{"formula": "the gas-phase dissociative ionization e⁻ + Ga(CH2Ph)Cl2 → Ga(CH2Ph)Cl + Cl⁺ + 2 e⁻", "xc": "ωB97M-V//ωB97X-D3(BJ)", "remark": "not checked against measurements", "thermochemical threshold energy at 0 K [eV]": 17.27}
{"formula": "the gas-phase dissociative ionization e⁻ + BH2(NMe2) → BH2 + NMe2⁺ + 2 e⁻", "xc": "CCSD(T)//ωB97X-D3(BJ)", "remark": "not checked against measurements; a ground state's spin is unsure; the ion is taken intact, though it has a lower isomer", "thermochemical threshold energy at 0 K [eV]": 14.62}
{"formula": "the gas-phase dissociative electron attachment e⁻ + RuI2 → RuI + I⁻", "xc": "PBE0-D3(BJ)//ωB97X-D3(BJ)", "remark": "not checked against measurements", "thermochemical threshold energy at 0 K [eV]": -0.13}
{"formula": "dissociative electron attachment to gas-phase GaCl2 yielding GaCl⁻ + Cl", "xc": "B2GP-PLYP-D3(BJ)//ωB97X-D3(BJ)", "remark": "not checked against measurements", "thermochemical threshold energy at 0 K [eV]": 1.84}
{"formula": "gas-phase ion-pair formation e⁻ + MoO2Cl(OtBu) → MoO2Cl⁻ + OtBu⁺ (rearranged) + e⁻", "xc": "r2SCAN-D4//ωB97X-D3(BJ)", "remark": "not checked against measurements; a ground state's spin is unsure", "thermochemical threshold energy at 0 K [eV]": 7.99}
{"formula": "gas-phase DEA pathway from WF4(NH2) to the fragment anion NH2⁻ and its neutral counterpart WF4", "xc": "PBE0-D3(BJ)//ωB97X-D3(BJ)", "remark": "not checked against measurements", "thermochemical threshold energy at 0 K [eV]": 3.17}
{"formula": "the gas-phase dissociative electron attachment e⁻ + IrOI2 → IrOI⁻ + I", "xc": "r2SCAN-D4//ωB97X-D3(BJ)", "remark": "not checked against measurements; includes a large, rough spin-orbit shift; a ground state's spin is unsure", "thermochemical threshold energy at 0 K [eV]": -0.12}
{"formula": "the gas-phase dissociative ionization e⁻ + SnCl2(OH)2 → SnCl(OH)2 + Cl⁺ + 2 e⁻", "xc": "ωB97M-V//ωB97X-D3(BJ)", "remark": "not checked against measurements", "thermochemical threshold energy at 0 K [eV]": 16.65}
{"formula": "the gas-phase dissociative ionization e⁻ + SeCl(NCO) → SeCl + NCO⁺ + 2 e⁻", "xc": "B2GP-PLYP-D3(BJ)//ωB97X-D3(BJ)", "remark": "not checked against measurements", "thermochemical threshold energy at 0 K [eV]": 14.26}
{"formula": "electron-induced fragmentation of a free AlH(OSiH3) molecule into AlH + SiH3O⁺ + 2e⁻ with the ion in a rearranged structure", "xc": "B2GP-PLYP-D3(BJ)//ωB97X-D3(BJ)", "remark": "not checked against measurements", "thermochemical threshold energy at 0 K [eV]": 10.54}
{"formula": "the gas-phase dissociative ionization e⁻ + SnCl3(OSiH3) → SnCl3 + SiH3O⁺ (rearranged) + 2 e⁻", "xc": "PBE0-D3(BJ)//ωB97X-D3(BJ)", "remark": "not checked against measurements", "thermochemical threshold energy at 0 K [eV]": 9.88}
{"formula": "dissociative (e,2e) reaction of gas-phase Nb(O)H leading to neutral NbH and the O⁺ ion", "xc": "PBE0-D3(BJ)//ωB97X-D3(BJ)", "remark": "not checked against measurements", "thermochemical threshold energy at 0 K [eV]": 21.19}
{"formula": "gas-phase ion-pair formation e⁻ + LaHEt2 → LaEt2⁺ + H⁻ + e⁻", "xc": "CCSD(T)//ωB97X-D3(BJ)", "remark": "not checked against measurements", "thermochemical threshold energy at 0 K [eV]": 6.91}
{"formula": "dissociative electron ionisation of an isolated HfCl3(OH) molecule into HfCl2(OH)⁺, atomic chlorine and 2 outgoing electrons", "xc": "ωB97M-V//ωB97X-D3(BJ)", "remark": "not checked against measurements", "thermochemical threshold energy at 0 K [eV]": 12.62}
{"formula": "gas-phase DEA reaction SbCl2 + e⁻ → SbCl + Cl⁻", "xc": "B2GP-PLYP-D3(BJ)//ωB97X-D3(BJ)", "remark": "not checked against measurements", "thermochemical threshold energy at 0 K [eV]": -0.34}
{"formula": "the gas-phase dissociative electron attachment e⁻ + W(OMe)4 → W(OMe)3⁻ + OCH3", "xc": "r2SCAN-D4//ωB97X-D3(BJ)", "remark": "not checked against measurements", "thermochemical threshold energy at 0 K [eV]": 3.86}
{"formula": "gas-phase dissociative ionization e⁻ + MgCp → Mg⁺ + Cp + 2 e⁻", "xc": "CCSD(T)//ωB97X-D3(BJ)", "remark": "not checked against measurements", "thermochemical threshold energy at 0 K [eV]": 9.61}
{"formula": "gas-phase dissociative electron attachment e⁻ + SiCl2(SMe) → SiCl(SMe) + Cl⁻", "xc": "r2SCAN-D4//ωB97X-D3(BJ)", "remark": "not checked against measurements", "thermochemical threshold energy at 0 K [eV]": -0.48}
{"formula": "gas-phase dissociative ionization e⁻ + Mo(iPrCp)H2 → Mo(iPrCp)H + H⁺ + 2 e⁻", "xc": "ωB97M-V//ωB97X-D3(BJ)", "remark": "not checked against measurements; a ground state's spin is unsure", "thermochemical threshold energy at 0 K [eV]": 16.29}
{"formula": "gas-phase dissociative ionization e⁻ + MgEt(OH) → MgEt⁺ + OH + 2 e⁻", "xc": "CCSD(T)//ωB97X-D3(BJ)", "remark": "not checked against measurements", "thermochemical threshold energy at 0 K [eV]": 11.21}
{"formula": "the gas-phase dissociative electron attachment e⁻ + SiH(CF3) → Si(CF3) + H⁻", "xc": "PBE0-D3(BJ)//ωB97X-D3(BJ)", "remark": "not checked against measurements", "thermochemical threshold energy at 0 K [eV]": 2.52}
{"formula": "gas-phase ion-pair formation e⁻ + SbH2(tBu) → SbH2⁻ + tBu⁺ + e⁻", "xc": "B2GP-PLYP-D3(BJ)//ωB97X-D3(BJ)", "remark": "not checked against measurements", "thermochemical threshold energy at 0 K [eV]": 7.52}
{"formula": "gas-phase ion-pair formation e⁻ + AlH(OiPr) → AlH⁻ + OiPr⁺ (rearranged) + e⁻", "xc": "r2SCAN-D4//ωB97X-D3(BJ)", "remark": "not checked against measurements", "thermochemical threshold energy at 0 K [eV]": 8.90}
{"formula": "dissociative electron attachment to gas-phase CF2Br2 yielding CF2Br⁻ + Br", "xc": "B2GP-PLYP-D3(BJ)//ωB97X-D3(BJ)", "remark": "not checked against measurements", "thermochemical threshold energy at 0 K [eV]": 0.45}
{"formula": "gas-phase dissociative electron attachment e⁻ + CH2FCH=CH2 → allyl + F⁻", "case": "parent molecule: 3-fluoropropene, allyl: allyl radical", "xc": "r2SCAN-D4//ωB97X-D3(BJ)", "remark": "not checked against measurements", "thermochemical threshold energy at 0 K [eV]": 0.63}
{"formula": "gas-phase dissociative electron attachment e⁻ + PHMe → PMe + H⁻", "xc": "ωB97M-V//ωB97X-D3(BJ)", "remark": "not checked against measurements", "thermochemical threshold energy at 0 K [eV]": 2.47}
{"formula": "EI fragmentation GeH2(GeH3) + e⁻ → [GeH3]⁺ + GeH2 + 2e⁻ (gas phase)", "xc": "B2GP-PLYP-D3(BJ)//ωB97X-D3(BJ)", "remark": "not checked against measurements", "thermochemical threshold energy at 0 K [eV]": 9.90}
{"formula": "the gas-phase dissociative ionization e⁻ + Hf(OMe) → Hf⁺ + OCH3 + 2 e⁻", "xc": "r2SCAN-D4//ωB97X-D3(BJ)", "remark": "not checked against measurements; an atom's spin-orbit lowering may be too small", "thermochemical threshold energy at 0 K [eV]": 11.66}
{"formula": "ion-pair production in the gas phase (e + SnF(NH2) → Sn(NH2)⁺ + F⁻ + e)", "xc": "B2GP-PLYP-D3(BJ)//ωB97X-D3(BJ)", "remark": "not checked against measurements", "thermochemical threshold energy at 0 K [eV]": 8.42}
{"formula": "gas-phase dissociative electron attachment e⁻ + GaCl2(NMe2) → GaCl2⁻ + NMe2", "xc": "PBE0-D3(BJ)//ωB97X-D3(BJ)", "remark": "not checked against measurements", "thermochemical threshold energy at 0 K [eV]": 0.02}
{"formula": "gas-phase dissociative ionization e⁻ + InMe2(CH2SiMe3) → InMe2⁺ + CH2SiMe3 + 2 e⁻", "xc": "B2GP-PLYP-D3(BJ)//ωB97X-D3(BJ)", "remark": "not checked against measurements", "thermochemical threshold energy at 0 K [eV]": 8.57}
{"formula": "the gas-phase dissociative electron attachment e⁻ + ZnHPh → ZnPh + H⁻", "xc": "B2GP-PLYP-D3(BJ)//ωB97X-D3(BJ)", "remark": "not checked against measurements", "thermochemical threshold energy at 0 K [eV]": 2.77}